Computed values

| formula | space group | case | method | remark | result |
|---|---|---|---|---|---|
| monoclinic HfO2 | P21/c | N on O's site next to N on O's site, charge +2, spin 1, on the O site with 3 Hf at a mean 2.08 Å and the O site with 3 Hf at a mean 2.08 Å, about C1 symmetry, nucleus: O with 4 Hf at 2.15 to 2.25 Å, 2.84 Å from the atom with the most spin | r2SCAN on HSE06 geometries | in a test radical the isotropic part was over 25% off the all-electron value | isotropic ¹⁷O hyperfine coupling a -3.02 MHz; axial ¹⁷O hyperfine coupling b (A∥ = a + 2b) -1.92 MHz |
| α-quartz SiO2 | P3_221 | N_O–Cu_i center, charge +1, spin 1/2, about C1 symmetry, nucleus: O with 2 Si at 1.67 to 1.68 Å and 1 Cu at 1.93 Å, 1.93 Å from the atom with the most spin | DD-PBE0 on HSE06 geometries | - | isotropic ¹⁷O hyperfine coupling a -15.2 MHz; axial ¹⁷O hyperfine coupling b (A∥ = a + 2b) -3.86 MHz; quadrupole coupling eQVzz/h of ¹⁷O 5.05 MHz; net spin on the atom (in its Voronoi cell) 0.015 electrons |